{"compound": "beta-Ga2O3", "space_group": "C2/m", "system": "Ag on Ga's site, charge +1, spin 1/2, on the Ga site with 6 O at a mean 2.00 Å, about C1 symmetry, nucleus: Ag with 6 O at 1.98 to 2.22 Å, part of the defect, 2.15 Å from the atom with the most spin", "method": "DD-PBE0 on HSE06 geometries", "remark": "transition-metal guests' couplings missed their lab check; the orbital term is left out, and may be large", "silver-107 anisotropic hyperfine interaction parameter b (with A∥ = a + 2b) [MHz]": -22.7}
{"compound": "additional ruthenium atom in the amorphous Y₂O₃ matrix", "system": "charge -1, mean over cells' lowest sites", "method": "r2SCAN", "remark": "a learned potential made the glass; charge or spin leaves the guest in some cells", "net Bader charge of Ru [e]": -0.18, "net spin moment [Bohr magnetons]": 1}
{"compound": "α-cristobalite SiO₂(101) slab bearing 4.9 single silanols (≡Si-OH) per square nanometer of surface", "system": "band of the antisymmetric Si-C stretch of CH3 bonded to Si (mixed with the motion of the slab's own bonds; rock of CH3 bonded to Si; 2 modes per cell) at the reacting site before the step O-SiMe3* + SiCl4 → O-SiCl3* + SiMe3Cl (earlier: SiMe3(NMe2) binds at O-H and loses NMe2 as HNMe2), 1.6 nm² cell", "method": "PBEsol", "remark": "not checked against measurements; less sure, as it couples to atoms that were held; rough, from few k-points", "total in-plane IR intensity per cell (both components added) [km/mol]": 260}
{"compound": "AlI on Al/Co-terminated CoAl(110) in the presence of preadsorbed oxygen (6.6 × 10¹⁴ atoms/cm²)", "system": "0.91 nm² cell", "method": "RPBE//rev-vdW-DF2", "remark": "the same calculation in rev-vdW-DF2 missed its lab check on clean surfaces", "E_ad (negative = bound) [eV]": -3.21, "change in E_ads with respect to the pristine surface (positive = less strongly bound) [eV]": -0.55}
{"compound": "wurtzite AlN", "space_group": "P63mc", "system": "Sc on Al's site next to interstitial N, charge +2, spin 1/2, about Cs symmetry, nucleus: Al with 4 N at 1.86 to 1.92 Å, 3.37 Å from the atom with the most spin, mean of 2 alike", "method": "DD-PBE0 on HSE06 geometries", "remark": "the isotropic part lacks core polarization", "²⁷Al isotropic hyperfine coupling constant [MHz]": 2.35, "²⁷Al anisotropic hyperfine constant b (A∥ = a + 2b) [MHz]": 0.37}
{"compound": "Ge dangling bond backed by two Si and one Ge near the interface of SiO₂ on relaxed Si₀.₇₅Ge₀.₂₅(001)", "system": "0.9 Å into the Si0.75Ge0.25 from interface 1, total charge 0, reaction: Ge• + H2 → Ge-H + H", "method": "RPBE", "remark": "one path at one site in one model; an end point may not be fully relaxed; the same calculation in HSE06 missed its lab check", "reaction energy from isolated reactants to isolated products [eV]": 1.51}
{"compound": "O-site N with added F close to the a-Al₂O₃/a-InGaZnO₄ interface", "system": "6.5 Å into the amorphous InGaZnO4 from interface 1", "method": "HSE06", "remark": "one site in one model; this method missed its lab check", "isotropic hyperfine coupling constant A_iso of the 14N nucleus with the most spin density, charge state +1 [MHz]": 31.0}
{"compound": "clean NiAl(110) slab", "system": "C atom (bonded to H and 2 C; one of 5 alike) of intact adsorbed aniline, coverage 1.08 per nm²", "method": "r²SCAN ΔSCF on r²SCAN+rVV10 geometries", "remark": "not checked against measurements", "core-level C 1s binding-energy shift (relative to C bonded to H and 2 C in gaseous aniline, a mean over 5 such atoms, after adding the adsorbate-free surface's work function) [eV]": -0.40, "initial-state part of the C 1s shift (relative to C bonded to H and 2 C in gaseous aniline, a mean over 5 such atoms, after adding the adsorbate-free surface's work function) [eV]": 1.64, "final-state (screening) part of the C 1s shift (relative to C bonded to H and 2 C in gaseous aniline, a mean over 5 such atoms, after adding the adsorbate-free surface's work function) [eV]": -2.04}
{"compound": "(2×1)-reconstructed Si(100) with one Br on every dimer atom after Br→F exchange of 1.7 per nm²", "system": "reaction Br(surface) + 1/2 F2(g) → F(surface) + 1/2 Br2(g), 1.18 nm² cell", "method": "RPBE//r²SCAN+rVV10", "remark": "r2SCAN+rVV10 missed its lab check on metals", "average reaction energy from zero to this coverage [eV]": -2.60}
{"compound": "one adsorbed In atom on an Re(0001) substrate", "method": "r²SCAN+rVV10", "remark": "this method missed its lab check on metal adatoms", "adsorption energy relative to the free atom (negative = bound) [eV]": -3.372}
{"compound": "SnSiSeTe in SnS-type monolayer form, Si and Se up, Sn and Te down", "system": "relaxed from a polar start", "method": "r²SCAN+rVV10", "remark": "not checked against measurements; another form is lower than the polar one", "Sn–Se distance, CN(Sn) = 5 [angstrom]": 2.71, "distance from 5-fold coordinated tin to the nearest tellurium atom [angstrom]": 2.90, "longest Sn–Te contact around Sn in 5-fold coordination [angstrom]": 3.55, "Si–Se distance, CN(Si) = 3 [angstrom]": 2.54, "Si–Te distance, CN(Si) = 3 [angstrom]": 2.67}
{"compound": "amorphous In-Ga oxide (In:Ga = 1:2)", "system": "O atom (bonded to 1 In and 2 Ga; 1.56 Å from the defect) at interstitial H (charge -1; as a hydroxyl; nearest metals Ga at 2.4 Å, Ga at 2.5 Å, Ga at 2.6 Å, Ga at 2.6 Å and In at 2.8 Å)", "method": "LAK on r²SCAN geometries", "remark": "such values missed their lab check; a learned potential made the glass; metals trap two of the electrons, and in HSE06 such forms are almost never as stable as charge +1; includes a lasting rearrangement of the glass", "¹⁷O quadrupolar coupling constant C_Q [MHz]": 4.11}
{"compound": "3C-silicon carbide", "space_group": "No. 216", "system": "Be-on-Si substitution (Be_Si), net spin 1 μB at charge -1 and 0 μB at charge -2", "method": "HISS", "remark": "such barriers missed their lab check, and real ones can be far lower", "classical electron-capture energy barrier from the crossing of the configuration-coordinate curves, initial charge -1 [eV]": 0.02, "electron capture barrier from Marcus theory (initial charge state -1) [eV]": 0.04, "Marcus-theory energy barrier to hole capture, initial charge -2 [eV]": 0.18}
{"compound": "zinc blende BeO with Mg on 33.3% of the cation sites", "system": "stress-free, one quasi-random Be32Mg16O48 cell", "method": "PBEsol", "remark": "not checked against measurements", "cell parameter a [angstrom]": 4.056}
{"compound": "SiH(NMe2)3 adsorbed on Ge(100)-(2×1), with one OH and one H on each dimer, and every OH on the same side of the row", "system": "coverage 0.78 per nm², reacted: SiC6H20N3O (with OH from the surface, unbound), 1 Si-H bond opened and 1 N-H bond formed", "method": "rev-vdW-DF2//r²SCAN+rVV10", "remark": "not checked against measurements; other products may be lower", "E_ads for reactive adsorption from the gas phase (negative if exothermic) [eV]": -1.51}
{"compound": "a single Cu adatom on graphene under 1.5% of biaxial tension", "method": "r²SCAN+rVV10", "remark": "this method missed its lab check on barriers", "hopping barrier along the easiest diffusion direction [eV]": 0.006}
{"compound": "zincblende boron arsenide", "system": "Cl in an interstitial position (Clᵢ), charge +1, no free-carrier scattering, 1e20 defects/cm³", "method": "HSE06 (partly with r²SCAN force constants) + T-matrix and Boltzmann transport", "remark": "the same calculation in r2SCAN missed its lab check on dopants that give free carriers; from a small supercell, whose images affect the defect strongly; rough, as an atom is too loosely held to be harmonic", "relative decrease in lattice thermal conductivity κ_L at 300 K [%]": 90, "increase in thermal resistivity at 300 K [m K/kW]": 5.7}
{"compound": "bare m-HfO₂(001) surface", "system": "reacted Si2H6 (split into H5Si2 (on Hf and O) and H (on Hf)), coverage 0.95 per nm²", "method": "r²SCAN on r²SCAN+rVV10 geometries", "remark": "the surface is metastable, as it has a lower form; other products may be lower", "vacuum level with the adsorbate relative to that of the adsorbate-free surface [eV]": -0.21}
{"compound": "bare Co(0001)", "system": "Cl atom (bonded to Ti, and to Co of the surface; one of 2 alike) of intact adsorbed TiCl4, coverage 1.19 per nm²", "method": "r²SCAN ΔSCF on r²SCAN+rVV10 geometries", "remark": "not checked against measurements", "ΔBE(Cl 2p3/2) vs. Cl bonded to Ti in TiCl₄(g) (adsorbate-free surface work function Φ added) [eV]": -2.65, "Cl 2p3/2 BE shift, initial-state part (adsorbate-free surface WF added, reference: Cl bonded to Ti in gas-phase TiCl₄) [eV]": -0.25, "Cl 2p3/2 BE shift due to final-state effects, referenced to Cl bound to Ti in TiCl₄ vapor (WF of the adsorbate-free surface added to the BE) [eV]": -2.40}
{"compound": "rock salt Al0.75Sc0.25N with P on 2.08% of the anion sites", "system": "stress-free, one quasi-random Al36Sc12PN47 cell", "method": "r²SCAN+rVV10", "P effective coordination number": 5.9, "mean bond length of phosphorus atoms [angstrom]": 2.272}
{"compound": "amorphous InZnO_x (In/Zn = 5/1)", "system": "In atom (with a share of the trapped electrons; neighbours O at 2.17, 2.24, 2.25 and 2.26 Å; nearest metal In at 2.86 Å; 1.8 Å from the defect) at an O vacancy with one H 2.1 Å away (charge -1; as H on metal; the missing O was bonded to 3 In; the metals nearest to the vacant site are In at 1.7 Å, In at 1.8 Å, In at 2.2 Å, In at 3.6 Å and In at 3.9 Å)", "method": "LAK ΔSCF on r²SCAN geometries", "remark": "not checked against measurements; a learned potential made the glass; the structure isn't a minimum in HSE06; metals trap two of the electrons, and in HSE06 such forms are almost never as stable as charge +1; without the cell's charged background, about 0.2 eV higher per unit of positive charge", "In 3d core-level shift (CLS) from the mean In binding energy in the pristine film [eV]": 0.02}
{"compound": "lone Sb adatom at a square-microfaceted A step on Zn(0001)", "method": "transition-state theory on PBEsol with r²SCAN+rVV10's prefactor", "remark": "the same calculation in r2SCAN+rVV10 missed its lab check on barriers", "terrace diffusion hop rate per path at 25 °C [s⁻¹]": 1.4e+10, "terrace diffusion hop rate per path at 100 °C [s⁻¹]": 3.9e+10}
{"compound": "amorphous InZnO_x (In/Zn = 1/2)", "system": "O atom (bonded to 1 In and 3 Zn at 1.95 to 2.28 Å), defect-free, quenched sample 3", "method": "HSE06 on r²SCAN geometries", "remark": "such values missed their lab check; a learned potential made the glass", "¹⁷O quadrupolar coupling constant C_Q [MHz]": 3.62}
{"compound": "outward diffusion of N at the W(100) surface", "system": "1.2 N atoms/nm², from its most stable site 2.15 to 4.3 Å deep to that up to 2.15 Å deep", "method": "BEEF-vdW + harmonic transition-state theory on rescaled rev-vdW-DF2 geometries and vibrations", "remark": "the same calculation in rev-vdW-DF2 missed its lab check", "log10 of the rate coefficient in 1/s at 200 °C": 4.7, "log10 of the rate coefficient in 1/s at 300 °C": 6.1, "log10 of the rate coefficient in 1/s at 400 °C": 7.2}